DFT results

Q: What does PBE0-D3(BJ)/SMD//B3LYP-D4 with no outer waters give for the aqueous conversion of [CrCl2(OH)3(H2O)]²⁻ (octahedral, quartet) to [CrCl2(OH)3]²⁻ (square pyramidal, quartet) (water in the balanced reaction taken as liquid) (remark: not checked against measurements)?
A: The standard ΔG at 25 °C is 9.2 kJ/mol.

Q: What does PBE0-D3(BJ)/SMD//B3LYP-D4 with no outer waters give for the aqueous conversion of [In(C2H3N3)2(H2O)4]³⁺ (octahedral, singlet, ligand bound by 2 ring N, protonated at ring N ×2) to [In(C2H3N3)2(H2O)5]³⁺ (pentagonal bipyramidal, singlet, ligand bound by 2 ring N, protonated at ring N ×2) (balanced by liquid water; ligand, in any protonation state: 1,2,4-triazole) (remark: not checked against measurements)?
A: The standard ΔG at 25 °C is 7.0 kJ/mol.

Task: estimate the r2SCAN-D4/SMD//B3LYP-D4 with no outer waters result for the aqueous conversion of [Ni(C7H5N2)(H2O)5]⁺ (octahedral, triplet, ligand bound by 1 ring N) to [Ni(C7H6N2)(OH)(H2O)3]⁺ (square pyramidal, triplet, ligand bound by 1 ring N, protonated at ring N) (balanced by liquid water; ligand, in any protonation state: benzimidazole) (remark: not checked against measurements).
Answer: standard ΔG at 25 °C 15.6 kJ/mol

Task: estimate the PBE0-D3(BJ)/SMD//B3LYP-D4 with no outer waters result for the aqueous conversion of [Ta(HPO4)(OH)4(H2O)]⁻ (octahedral, singlet, ligand bound by 1 phosphoryl O, protonated at phosphoryl O) to [Ta(HPO4)(OH)4]⁻ (octahedral, singlet, ligand bound by 2 phosphoryl O, protonated at phosphoryl O) (balanced by liquid water; ligand, in any protonation state: phosphate) (remark: not checked against measurements).
Answer: standard ΔG at 25 °C 1.7 kJ/mol

Q: What does ωB97M-V/SMD//B3LYP-D4 with no outer waters give for the aqueous conversion of [Cd(NO3)(OH)(H2O)4] (distorted octahedral, singlet, ligand bound by 1 O) to [Cd(NO3)(OH)(H2O)3] (octahedral, singlet, ligand bound by 2 O) (balanced by liquid water; ligand, in any protonation state: nitrate) (remark: not checked against measurements)?
A: The standard ΔG at 25 °C is -16.7 kJ/mol.

Task: estimate the ωB97M-V/SMD//B3LYP-D4 with 12 explicit outer waters and a learned potential's vibrations result for the aqueous conversion of [ZnF4]²⁻ (tetrahedral, singlet) to [ZnF4(H2O)2]²⁻ (octahedral, singlet) (water in the balanced reaction taken as liquid) (remark: not checked against measurements; unsure by about 10 kJ/mol).
Answer: standard ΔG at 25 °C 3.0 kJ/mol

Task: estimate the ωB97M-V/SMD//B3LYP-D4 with 12 explicit outer waters and a learned potential's vibrations result for the aqueous conversion of [Ba(NH3)(OH)(H2O)5]⁺ (capped octahedral, singlet) to [Ba(NH3)(OH)(H2O)5]⁺ (capped trigonal prismatic, singlet) (remark: not checked against measurements; unsure by about 10 kJ/mol).
Answer: standard ΔG at 25 °C 23.0 kJ/mol

Task: estimate the r2SCAN-D4/SMD//B3LYP-D4 with no outer waters result for the aqueous conversion of [Fe(C2H2N3)(H2O)5]⁺ (octahedral, quintet, ligand bound by 1 ring N) to [Fe(C2H3N3)(OH)(H2O)3]⁺ (trigonal bipyramidal, quintet, ligand bound by 1 ring N, protonated at ring N) (balanced by liquid water; ligand, in any protonation state: 1,2,4-triazole) (remark: not checked against measurements).
Answer: standard ΔG at 25 °C 9.6 kJ/mol

Task: estimate the ωB97M-V/SMD//B3LYP-D4 with 12 explicit outer waters and a learned potential's vibrations result for the aqueous conversion of [SbF(OH)2(H2O)] (seesaw, singlet) to [SbF(OH)2] (trigonal pyramidal, singlet) (water in the balanced reaction taken as liquid) (remark: not checked against measurements; unsure by about 10 kJ/mol).
Answer: standard ΔG at 25 °C 2.0 kJ/mol

Task: estimate the PBE0-D3(BJ)/SMD//B3LYP-D4 with no outer waters result for the aqueous conversion of [Co(CH3O3S)(H2O)5]⁺ (octahedral, quartet, ligand bound by 1 sulfuryl O) to [Co(CH3O3S)(H2O)4]⁺ (octahedral, quartet, ligand bound by 2 sulfuryl O) (balanced by liquid water; ligand, in any protonation state: methanesulfonate) (remark: not checked against measurements).
Answer: standard ΔG at 25 °C 15.3 kJ/mol

Q: What does PBE0-D3(BJ)/SMD//B3LYP-D4 with no outer waters give for the aqueous conversion of [HfCl4(H2O)2] (octahedral, singlet) to [HfCl4(H2O)4] (dodecahedral, singlet) (water in the balanced reaction taken as liquid) (remark: not checked against measurements)?
A: The standard ΔG at 25 °C is 44.5 kJ/mol.

Q: What does ωB97M-V/SMD//B3LYP-D4 with 12 explicit outer waters and a learned potential's vibrations give for the aqueous conversion of [InCl5(H2O)]²⁻ (octahedral, singlet) to [InCl5]²⁻ (trigonal bipyramidal, singlet) (water in the balanced reaction taken as liquid) (remark: not checked against measurements; unsure by about 10 kJ/mol)?
A: The standard ΔG at 25 °C is 14.0 kJ/mol.

Task: estimate the LC-ωPBE-D3(BJ)/SMD//B3LYP-D4 with no outer waters result for the aqueous conversion of [InF(OH)(H2O)4]⁺ (octahedral, singlet) to [InF(OH)(H2O)5]⁺ (pentagonal bipyramidal, singlet) (water in the balanced reaction taken as liquid) (remark: not checked against measurements).
Answer: standard ΔG at 25 °C 21.6 kJ/mol

Q: What does PBE0-D3(BJ)/SMD//B3LYP-D4 with no outer waters give for the aqueous conversion of [Ga(C6H5N3)(OH)(H2O)4]²⁺ (octahedral, singlet, ligand bound by 1 ring N, protonated at ring N) to [Ga(C6H5N3)(OH)(H2O)3]²⁺ (trigonal bipyramidal, singlet, ligand bound by 1 ring N, protonated at ring N) (balanced by liquid water; ligand, in any protonation state: benzotriazole) (remark: not checked against measurements)?
A: The standard ΔG at 25 °C is 13.2 kJ/mol.

Task: estimate the r2SCAN-D4/SMD//B3LYP-D4 with no outer waters result for the aqueous conversion of [Pb(HO2)(OH)(H2O)2] (distorted seesaw, singlet, ligand bound by 1 O, protonated at O) to [Pb(H2O2)(OH)2] (trigonal pyramidal, singlet, ligand bound by 1 OH, protonated at O and coordinated O) (balanced by liquid water; ligand, in any protonation state: peroxide) (remark: not checked against measurements).
Answer: standard ΔG at 25 °C 4.9 kJ/mol

Q: What does LC-ωPBE-D3(BJ)/SMD//B3LYP-D4 with no outer waters give for the aqueous conversion of [In(NH3)5(H2O)]³⁺ (octahedral, singlet) to [In(NH3)5]³⁺ (trigonal bipyramidal, singlet) (balanced by liquid water) (remark: not checked against measurements)?
A: The standard ΔG at 25 °C is 11.7 kJ/mol.